Computed values

The metal atom (of those within 4 Å) whose 1s level changes most at an O vacancy (charge +2) in amorphous InGaZnO4 of low density (4.75 g/cm³) was studied in r2SCAN ΔSCF (remark: not checked against measurements; a learned potential made the glass; some sites aren't minima in HSE06; some sites include a lasting rearrangement of the glass), where its site-to-site variation (1σ) in the In 3d core-level shift across the 13 sites where the atom in question is In equals 0.29 eV. A metal with a share of the trapped electrons at interstitial H (charge -1; with two electrons trapped on metals) in amorphous In-Ga-Zn-O (In:Ga:Zn = 1:1:4) was studied in r2SCAN ΔSCF (remark: not checked against measurements; a learned potential made the glass; some sites may ionize in a larger cell; some sites aren't minima in HSE06; some sites include a lasting rearrangement of the glass; most sites are probably less stable than at charge +1), where its site-to-site variation (1σ) in the In 3d core-level shift across the 26 sites where the atom in question is In equals 0.24 eV. Within LAK ΔSCF on r2SCAN geometries, the nearest metal to an H on metal at an O vacancy holding one H (charge -1; with two electrons trapped on metals) in a-In-Zn-O (cation ratio In:Zn = 2:1) (remark: not checked against measurements; a learned potential made the glass; most sites may ionize in a larger cell; some sites aren't minima in HSE06; some sites include a lasting rearrangement of the glass; most sites are probably less stable than at charge +1) is found to have a site-to-site variation (1σ) in the In 3d core-level shift across the 12 sites where the atom in question is In of 0.20 eV and a site-to-site variation (1σ) in the Zn 2p core-level shift across the 8 sites where the atom in question is Zn of 0.13 eV. Within r2SCAN ΔSCF, the metal atom (of those within 4 Å) whose 1s level changes most at an O vacancy (charge +2) in amorphous In-Ga-Zn-O (In:Ga:Zn = 2:1:1) (remark: not checked against measurements; a learned potential made the glass; some sites include a lasting rearrangement of the glass) is found to have a site-to-site variation (1σ) in the In 3d core-level shift across the 17 sites where the atom in question is In of 0.37 eV.